Calculated properties

formula  symmetry  method  formation energy from the elements [eV atom⁻¹]
Zr2V2GeSi  No. 99  r²SCAN  -0.78
Mg3Au4Ge  No. 166  r²SCAN  -0.40